## NaHf₂ZrN₄ (R3m)
r²SCAN results
formation energy: -1.7 eV per atom

## dreyerite (BiVO₄)
r2SCAN+rVV10 results
formation energy: -2.2 eV per atom